Computed values

- MgZnTe2 (space group Pmc21), (110) surface, 11.6 Å film: GGA-PBE mean nearest-neighbour distance 2.669 Å, z_max − z_min of the slab's atomic positions 9.514 Å, shortest nearest-neighbor distance 2.552 Å
- lautite (CuAsS), Co substitutional on Cu (CoCu), sublattice concentration 1/8: GGA-PBE energy of substitution 0.43 eV
- PtAu (space group P-6m2), (11-20) surface, 9.7 Å film: r²SCAN surface energy γ 1.42 J/m^2
- In2Ga3P5 (space group R3m, no. 160), (11-20) surface plane, 7.9 Å slab: PET-OMat-S (machine-learned potential) surface energy γ 0.60 J/m^2
- SnPtS4 (space group P2/m, no. 10), two-dimensional structure, 2 layers thick: PBE+D3(BJ) mean nearest-neighbour distance 2.429 Å, distance between the outermost atomic planes 8.164 Å, average layer-to-layer distance 5.344 Å
- ZrTiSi4 (space group F222): GGA-PBE electronic density of states near the Fermi level (within about 0.4 eV) 0.353 states/eV per atom
- AlTaO4 (aluminum tantalate) (space group P2/c, no. 13), (001) surface plane, 4.9 Å slab: r²SCAN calculated minimum direct band gap 3.183 eV
- WMoO6 (space group Pm, no. 6): LDA calculated minimum direct band gap 2.297 eV